First-principles data

According to r2SCAN on r2SCAN+rVV10 geometries, an oxygen vacancy located in the (10-10) 180° domain wall of wurtzite-structure ZnO (IDB* zigzag wall, q = +2, 201 Å² of wall per defect) (remark: not checked against measurements; uncorrected for its images' field, which can attract the wall) has a defect–domain-wall binding energy (positive = attractive) of 0.270 eV and an unsigned energy difference of the defect between the two domains of 0.002 eV.

At the PBE0-D3(BJ) level, the gas-phase reaction Ru(EtCp)(dmpd) + H2O → Ru(dmpd)(OH) + EtCpH (dmpd: 2,4-dimethylpentadienyl) shows a transition-state imaginary wavenumber (magnitude) of 1072 cm-1, a d(O-H) of the breaking bond in the transition state of 1.307 Å, a d(Ru-C) of the breaking bond in the transition state of 2.969 Å, a length of the incipient C-H bond at the first-order saddle point of 1.296 Å and a length of the incipient Ru-O bond at the first-order saddle point of 2.059 Å.

At the rev-vdW-DF2//r2SCAN+rVV10 level, the reaction [C2H2N3]* + Hf(NMe2)4 → NMe2* + [C2H2N3]Hf(NMe2)3* (Hf(NMe2)4 = tetrakis(dimethylamido)hafnium) at a full inhibitor layer of 1,2,4-triazole (bound by triazole + OH* → C2H2N3* + H2O; 4.2 per nm²), less one molecule per cell, on amorphous HfO2 with 6.7 OH per nm² (1.19 nm² cell) (remark: not checked against measurements; one patch of a glass that a learned potential made) shows a final-state energy with products adsorbed, relative to reactants at infinite separation of -0.84 eV.

According to ωB97X-D3(BJ), gaseous SiF2Br⁻ (singlet, anion of: bromodifluorosilyl radical) has a Si–F distance (center to ligand) of 1.659 Å, a Si–Br interatomic distance of 2.451 Å, a Br–Si–F valence angle of 96 deg and an angle between two Si–F bonds of 97 deg.

At the HSE06 on r2SCAN geometries level, a Ga atom (bonded to 4 O at 1.78 to 1.90 Å) in amorphous In-Ga-Zn oxide (In:Ga:Zn = 3:2:1) (defect-free, quenched sample 2) (remark: such values missed their lab check; a learned potential made the glass) shows a ⁷¹Ga quadrupole coupling constant (C_Q) of -23.3 MHz.

According to PBEsol (partly with r2SCAN force constants) + T-matrix and Boltzmann transport, substitutional Ga on the Al site (Ga_Al) in B3 AlP (neutral, defect concentration 1 × 10²⁰ cm⁻³) (remark: the same calculation in r2SCAN missed its lab check) has a lattice contribution to thermal conductivity at 300 K including boundary scattering with Lb = 20 nm of 10.3 W/(m K), a lattice contribution to thermal conductivity at 300 K including boundary scattering with Lb = 100 nm of 21.0 W/(m K) and a lattice contribution to thermal conductivity at 300 K including boundary scattering with Lb = 1000 nm of 36.1 W/(m K).

According to HSE06 ΔSCF on r2SCAN geometries, interstitial Ir in α-Al2O3 (R-3c) (charge -1, atom: O with 3 Al at 1.82 to 2.01 Å, 1 Ir at 1.99 Å and 2 O at 2.17 to 2.32 Å, part of the defect) (remark: such values missed their lab check) has an O 1s core-level binding energy shift from the defect-free crystal of -1.55 eV.

At the rev-vdW-DF2 level, Ta(NH)I* → TaI* + NH* on the N-terminated ε-TaN(10-11) surface (remark: the saddle has no imaginary mode on a rigid slab) shows a Ta–N distance in the transition state, breaking bond of 3.21 Å, a Bader charge on the adsorbate in the transition state (net) of -0.35 e and a zero-point energy contribution to the forward activation barrier of -0.02 eV.

At the TASK on r2SCAN+rVV10 geometries level, a zero-bias junction of w-Al0.67Sc0.33N(0001) with N-terminated TaN(111) on both sides (8-cation-plane alloy slab with ordered zigzag chains of the minor cation, TaN in the NaCl structure epitaxially strained to the slab, atomically abrupt contacts, no domain walls) (remark: the same calculation in HSE06 missed its lab check; the electrode is strained by up to 5.4%; an electrode reconstructed) shows an electron injection barrier at the electrode from which the polarization points away of 1.64 eV, a Schottky barrier for electrons ΦBn (P toward the contact) of 1.65 eV, a hole Schottky barrier height with polarization pointing away from the interface of 2.34 eV and a Schottky barrier for holes ΦBp (P toward the contact) of 2.33 eV.

At the r²SCAN level, ordered Ti-for-Si substitution (1 per 16 Si sites) in Si (Fd-3m) (electrically neutral F-43m cell of Si15Ti, shear loading along [11-2] on (111), fully relaxed apart from the imposed shear) (remark: the structure may change to another form before the highest stress) shows an interatomic distance of the Si-Si neighbours stretched most by the load at 28% strain in shear of 2.520 Å.

According to HSE, Hf-site Re in free-standing 1T-HfSe2 single layer has an equilibrium charge state at midgap of 0.00 e, a maximum stable defect charge q_max of 0.00 e and a lowest thermodynamically stable charge state of -1 e.

At the GGA-PBEsol level, randomly placed Rh vacancies in RhSi (P213) (6.2 per 100 lattice sites, or 12% of the Rh sites) shows a minimum Rh–Rh nearest-neighbor distance of 2.78 Å, a shortest Rh–Si distance of 2.33 Å and a minimum Si–Si nearest-neighbor distance of 2.45 Å.

According to HSE, interstitial Si (Si_i) in beta-Si3N4 (P63/m) (most stable geometry for each charge state) (remark: not checked against measurements) has a charge-state +2 relaxation volume, Fermi level pinned to the valence band edge of 4.2 Å^3, a relaxation volume of the defect with charge +2, electron chemical potential at the CBM of 8.6 Å^3, a formation energy shift per percent of tensile biaxial (001) strain, q = +2, at EF = EV of -204 meV/%, a strain sensitivity of the defect formation energy under [100] uniaxial tensile stress, signed minimum over orientations (q = +2, Fermi level at VBM) of -71 meV/% and a strain coefficient of the formation energy (tension positive) for uniaxial loading along [100] with free lateral relaxation, most positive over orientations, charge +2, Fermi level at EV of -46 meV/%.

At the ωB97M-V//ωB97X-D3(BJ) level, the gas-phase dissociation GeFBr2⁺ → GeFBr + Br⁺ (remark: not checked against measurements) shows a dissociation energy at 0 K of 4.34 eV.

At the rev-vdW-DF2 level, Ni(iPr-amd) adsorbed on Si-terminated NiSi2(111) (iPr-amd: N,N'-diisopropylacetamidinate) shows a minimum adsorbate–surface Ni–Si distance of 2.25 Å, a shortest bond from adsorbate Ni to surface Ni of 2.59 Å, a minimum adsorbate–surface N–Si distance of 1.84 Å, a longest carbon-carbon bond length in the adsorbate of 1.53 Å, an adsorbate Ni–N bond length of 1.94 Å and a longest C-N bond length in the adsorbate of 1.49 Å.

According to r²SCAN, polar orthorhombic (Pca21) Hf0.5Zr0.5O2 with Gd on 6.25% of the cation sites and compensating vacancies on 1.56% of the O sites ((001) film at +2% biaxial strain, one quasi-random Hf15Zr15Gd2O63 cell, single domain, axis 1 the long one and 3 along the polarization as counted from fluorite) (remark: not checked against measurements) has an e33 of -2.02 C/m2, an e31 of -3.26 C/m2, an e32 of -2.06 C/m2, an e15 of -0.63 C/m2 and an e24 of 0.40 C/m2.

According to ωB97X-D3(BJ), the gas-phase ligand-exchange reaction In(CH3)3 + AlH(CH3)2 → InH(CH3)2 + Al(CH3)3 has a length of the newly formed In–H bond in the first product of 1.74 Å, a MBO(In–H) for the new bond in the first product of 0.93, a charge on In in the first product from Hirshfeld population analysis of 0.55 e, a length of the newly formed Al–C bond in the second product of 1.96 Å, a Mayer bond order of the second product's new aluminum–carbon bond of 1.05 and a charge on the aluminum centre in the second product by Hirshfeld partitioning of 0.59 e.

According to rev-vdW-DF2 on r2SCAN+rVV10 geometries, the reaction Ti-O + NH3 → Ti-NH2 + H-O of one molecule with one Ti-O bond in amorphous TiO2 (at one 1.92 Å bond picked for a low transition state, with the attacked Ti bonded to 5 O, and the leaving O to 3 Ti at angles of 105° and 114° to the bond) (remark: not checked against measurements; a learned potential made the glass; other bonds change too; the search is unsure in glasses with a metal) has a reactant complex energy with respect to the isolated molecule and the empty glass of -0.42 eV.

According to r2SCAN with semicore states, an In atom (bonded to 5 O at 2.05 to 2.32 Å) in In2O3 in the amorphous phase (pristine, quenched model 2) (remark: such values missed their lab check, which had only other elements; a learned potential made the glass; the sign means little, as η is near 1) has a nuclear quadrupole interaction constant C_Q(¹¹⁵In) of 346 MHz.

According to r²SCAN, a Zn atom (bonded to 4 O; 2.46 Å from the defect) at interstitial H (charge +1; as a hydroxyl; nearest metals Zn at 2.5 Å, In at 2.6 Å, Ga at 2.6 Å, In at 3.3 Å and Ga at 3.4 Å) in amorphous phase of In-Ga-Zn-O with 4:2:3 cation stoichiometry (remark: such values missed their lab check; a learned potential made the glass; includes a lasting rearrangement of the glass; the sign means little, as η is near 1) has a nuclear quadrupole coupling constant C_Q of ⁶⁷Zn of -27.4 MHz and an asymmetry parameter of the nuclear quadrupole interaction of 0.94.

According to rev-vdW-DF2 on r2SCAN+rVV10 geometries, isolated Ta atom on defective free-standing ML 1H-WSe2 (one V_Se, upper Se sublayer) (remark: the same calculation in r2SCAN+rVV10 missed its lab check) has an E_sheet + E_free atom − E_sheet+atom at the most stable site of 6.06 eV, an energy at the penetration transition state, referenced to the free atom of -1.38 eV, an energy at the global minimum site vs. adatom on the pristine sheet of -4.24 eV and an energy relative to an adatom on the pristine sheet at the transition state for passing through of 0.44 eV.

According to ωB97X-D3(BJ), the gas-phase conversion of RhCl3 to RhCl2I via protonolysis by HI with release of HCl (remark: a ground state's spin is unsure) has an entropy of activation at 298 K with respect to the free reactants (singlet channel, 1 bar standard state) of -142.8 J/(mol K) and a zero-point vibrational energy contribution to the enthalpy of activation from separated reactants along the singlet path of 1.8 kJ mol⁻¹.

According to B3LYP-D4/C-PCM with 12 explicit outer waters, [Si(C3H3O4)(OH)3(H2O)] in water (trigonal bipyramidal, singlet, ligand bound by 1 carboxyl O, protonated at carboxyl O; ligand, in any protonation state: malonate) has a ⟨r(Si–O_carboxyl)⟩ of 1.832 Å, a mean Si–OH bond distance of 1.661 Å, a ⟨r(Si–OH2)⟩ of 1.854 Å, a nHB donated to outer-shell waters of 4 and a number of hydrogen bonds accepted from outer-sphere water molecules of 5.

According to r2SCAN+rVV10, a surface Si atom (bonded to 4 Ni and Si, and to Cl of the adsorbate; 0.2 Å above the adsorbate-free surface's top heavy atom) beside reacted SiCl2 (split into ClSi (on Ni and Si) and Cl (on Si)) on bare NiSi (010) substrate (Pnma axes, b < a, c) (adsorbate coverage of 0.89 per nm²) (remark: the thin slab distorts; the surface is metastable, as it has a lower form; other products may be lower) has a Si-Ni bond length (min) of 2.24 Å, a longest Si–Ni bond of 2.49 Å, an internuclear distance of the silicon-silicon bond of 2.51 Å and a Si–Cl(ads) bond length of 2.09 Å.